compound, space group, case, functional, remark, result
excess Mo atom in non-crystalline Ta36Si14N50, -, "relaxed from the largest voids, mean over sites", PBEsol on r2SCAN geometries, not checked against measurements; a learned potential made the glass; the glass settled further at some sites, solution energy (against bulk Mo) 0.27 eV
a-SiO_x with x = 1.5 (simulation cell: Si44O66), -, "one H2O molecule, at one cell's lowest site, centred 2.69 Å from the nearest atom of the undisturbed glass, closest contact H to O 1.88 Å", PBE0-D3(BJ) on r2SCAN+rVV10 geometries, not checked against measurements; the glass is a bond-switching model, "solution energy (from the free gas, negative if bound) -0.59 eV"
extra La atom in fluorosilicate glass (SiOF) with 7% F, -, "charge 0, mean over cells' lowest sites", r2SCAN+rVV10 on r2SCAN geometries, not checked against measurements; the glass is a bond-switching model, solution energy (against bulk La) 0.18 eV; solution energy (against a free La atom) -4.03 eV
RuSi, Pm-3m, "carbon trapped by the silicon vacancy, C next to 1 Si and 4 Ru, including the vacancy's formation, C taken from CH4 with release of H2, removed Si referred to the pure element", r2SCAN meta-GGA, not checked against measurements, solution energy (without zero-point energy) 4.26 eV; solution energy (with zero-point energy) 3.70 eV
"amorphous Si28B6P4O75 (BPSG, 3 B : 2 P : 14 Si)", -, "one HCl molecule, at one cell's lowest site, centred 2.84 Å from the nearest atom of the undisturbed glass, closest contact H to O 1.65 Å", r2SCAN+rVV10, "not checked against measurements; the glass is a bond-switching model; for the intact gas, which may also react with the glass", "solution energy (from the free gas, negative if bound) -0.54 eV; zero-point correction to the solution energy 0.06 eV"
an extra Mo atom in amorphous SiOₓ with x = 1.5, -, "charge 0, mean over cells' lowest sites", PBEsol on r2SCAN geometries, not checked against measurements; the glass is a bond-switching model, solution energy (against bulk Mo) 2.75 eV; solution energy (against a free Mo atom) -4.37 eV
"a-C:H (36 at.% H, C96H54)", -, "one CH4 molecule, at one cell's lowest site, centred 2.25 Å from the nearest atom of the undisturbed glass, closest contact H to H 1.80 Å", r2SCAN+rVV10, not checked against measurements; the glass is a bond-switching model, "solution energy (from the free gas, negative if bound) -0.01 eV; zero-point correction to the solution energy 0.10 eV"
CuAl2, I4/mcm, Ge on Al's site, r2SCAN meta-GGA, not checked against measurements, solution energy (against bulk Ge and bulk Al) 0.56 eV
vitreous Al2SiO5, -, "one H2O molecule, at one cell's lowest site, centred 2.09 Å from the nearest atom of the undisturbed glass, closest contact H to O 1.47 Å", r2SCAN on r2SCAN+rVV10 geometries, "not checked against measurements; a learned potential made the glass; bonds of the glass change; for the intact gas, which may also react with the glass", "solution energy (from the free gas, negative if bound) -0.80 eV"
Si2Ti, Fddd, "boron trapped by the titanium vacancy, B next to 4 Si and 2 Ti, including the vacancy's formation, B taken from B2H6 with release of H2, removed Ti referred to the pure element", r2SCAN+rVV10 on rescaled r2SCAN geometries, not checked against measurements, solution energy (without zero-point energy) 4.58 eV; solution energy (with zero-point energy from r2SCAN) 4.25 eV
NZr, Fm-3m, "Al substituting for Zr (Al_Zr), rich limits set by the pure elements or spontaneous vacancies, ignoring other compounds", r2SCAN meta-GGA, not checked against measurements, "solution energy (Zr-rich, Al from bulk Al) 2.04 eV; solution energy (N-rich, Al from bulk Al) -0.18 eV"
Si3Ti5, P63/mcm, "O interstitial (O_i), most stable site, O next to 6 Ti, O taken from H2O with release of H2", PBEsol on rescaled r2SCAN geometries, not checked against measurements, solution energy (without zero-point energy) -3.06 eV; solution energy (with zero-point energy from r2SCAN) -3.30 eV
hydrogenated amorphous SiCN with 39 atomic percent hydrogen (simulated as Si36N22C28H54), -, "one triplet O2 molecule, at one cell's lowest site, centred 2.79 Å from the nearest atom of the undisturbed glass, closest contact O to H 2.67 Å", rev-vdW-DF2 on r2SCAN+rVV10 geometries, not checked against measurements; the glass is a bond-switching model; the search can miss sites where the gas takes an electron or reacts, "solution energy (from the free gas, negative if bound) -0.25 eV"
excess Ru atom in non-crystalline Ga2O3, -, "charge +3, Fermi level at mid-gap, mean over cells' lowest sites", DD-PBE0 on r2SCAN geometries, not checked against measurements; a learned potential made the glass, solution energy (against a free Ru atom) -6.44 eV
excess Pd atom in non-crystalline Ti42C17N41, -, "relaxed from the largest voids, mean over sites", RPBE on r2SCAN geometries, not checked against measurements; a learned potential made the glass; the glass settled further at some sites, solution energy (against bulk Pd) 0.59 eV
MoP, P-6m2, Al substituting for P (Al_P), optB86b-vdW on r2SCAN geometries, not checked against measurements, solution energy (against bulk Al and bulk P) 1.66 eV
Ti, P63/mmc, Si on Ti's site, RPBE on r2SCAN geometries, not checked against measurements, solution energy (against bulk Si) -1.36 eV
CW, P-6m2, "hydrogen trapped by the carbon vacancy, H next to 6 W and 8 C, including the vacancy's formation, H taken from H2 gas, removed C referred to the pure element", r2SCAN meta-GGA, not checked against measurements, solution energy (without zero-point energy) 2.90 eV; solution energy (with zero-point energy) 2.87 eV
Ir, Fm-3m, substitutional W impurity (W_Ir), PBEsol on r2SCAN geometries, not checked against measurements, solution energy (against bulk W) -1.33 eV
"hydrogenated amorphous silicon, with 10% H (modelled as H12Si108)", -, "one CH4 molecule, at one cell's lowest site, centred 2.86 Å from the nearest atom of the undisturbed glass, closest contact H to Si 2.41 Å", r2SCAN+rVV10, not checked against measurements; a learned potential made the glass, "solution energy (from the free gas, negative if bound) 0.73 eV; zero-point correction to the solution energy 0.09 eV"
NiSi, Pnma, "Pt on Ni's site, rich limits set by the pure elements or spontaneous vacancies, ignoring other compounds", PBEsol on r2SCAN geometries, not checked against measurements, "solution energy (Ni-rich, Pt from bulk Pt) -0.14 eV; solution energy (Si-rich, Pt from bulk Pt) -1.32 eV"
standard-density a-SiO2 network prepared by the bond-switch technique, -, "one NH3 molecule, at one cell's lowest site, centred 2.28 Å from the nearest atom of the undisturbed glass, closest contact N to Si 2.01 Å", PBE0-D3(BJ) on r2SCAN+rVV10 geometries, not checked against measurements; the glass is a bond-switching model, "solution energy (from the free gas, negative if bound) -0.65 eV"
excess Sc atom in non-crystalline Si3N4, -, "charge +2, Fermi level at mid-gap, mean over cells' lowest sites", PBEsol on r2SCAN geometries, not checked against measurements; a learned potential made the glass; the guest binds to a flaw of the glass in some cells; an electronic state is unsure; the glass settled further in some cells, solution energy (against bulk Sc) -1.02 eV; solution energy (against a free Sc atom) -5.56 eV
AlRh, Pm-3m, "carbon trapped by the aluminum vacancy, C next to 1 Al and 4 Rh, including the vacancy's formation, C taken from CH4 with release of H2, removed Al referred to the pure element", r2SCAN meta-GGA, not checked against measurements, solution energy (without zero-point energy) 7.36 eV; solution energy (with zero-point energy) 6.78 eV